Computed values

* Ga3In2As3N2 in #5: r²SCAN In2Ga3As5–In2Ga3N5 mixing energy (C2 endmembers as reference) 129.4 meV/atom